Q: What does PBEsol give for Pt<sub>4</sub>CoCuAl<sub>6</sub> in I4/mmm, No. 139 (remark: doubtful: the cell and its end members may not have kept one structure)?
A: The energy of mixing from Pt2CoAl3 and Pt2CuAl3 in the P4/mmm structure is 3.765 meV/atom.